Simulation summary

We ran r²SCAN on ScZr2Bi [No. 63] and found that its electrical resistivity of a square nanowire 8 nm wide at room temperature (r2SCAN) is 80.8 uOhm cm. When YAl2Si2 [P-3m1] is calculated with r²SCAN, the electrical resistivity of a square nanowire 8 nm wide at room temperature (r2SCAN) is 20.4 uOhm cm. We ran r²SCAN on CaMgAl4 [No. 216] and found that its electrical resistivity of a square nanowire 8 nm wide at room temperature (r2SCAN) is 25.3 uOhm cm. We ran r²SCAN on Hf4AlC3 [No. 194] and found that its electrical resistivity of a square nanowire 8 nm wide at room temperature (r2SCAN) is 34.6 uOhm cm. When MgNiIr [No. 95] is calculated with r²SCAN, the electrical resistivity of a square nanowire 8 nm wide at room temperature (r2SCAN) is 32.9 uOhm cm. When Li2Cu7Ga3 [No. 139] is calculated with r²SCAN, the electrical resistivity of a square nanowire 8 nm wide at room temperature (r2SCAN) is 15.1 uOhm cm. We ran r²SCAN on V3N2 [No. 167] and found that its electrical resistivity of a square nanowire 8 nm wide at room temperature (r2SCAN) is 65.6 uOhm cm. When Lu3Pt2Ga9 [No. 44] is calculated with r²SCAN, the electrical resistivity of a square nanowire 8 nm wide at room temperature (r2SCAN) is 41.1 uOhm cm. We ran r²SCAN on Ta4Nb2C5 [No. 12] and found that its electrical resistivity of a square nanowire 8 nm wide at room temperature (r2SCAN) is 45.3 uOhm cm. When CaTi2N3 [P-3m1] is calculated with r²SCAN, the electrical resistivity of a square nanowire 8 nm wide at room temperature (r2SCAN) is 70.2 uOhm cm. When YHf4N4 [I4/m] is calculated with r²SCAN, the electrical resistivity of a square nanowire 8 nm wide at room temperature (r2SCAN) is 40.4 uOhm cm. We ran r²SCAN on Nb3Ga2 [P4/mbm] and found that its electrical resistivity of a square nanowire 8 nm wide at room temperature (r2SCAN) is 24.0 uOhm cm. We ran r²SCAN on α-Ta2C [P-3m1] and found that its electrical resistivity of a square nanowire 8 nm wide at room temperature (r2SCAN) is 38.4 uOhm cm. We ran r²SCAN on YZr2N3 [No. 164] and found that its electrical resistivity of a square nanowire 8 nm wide at room temperature (r2SCAN) is 30.0 uOhm cm.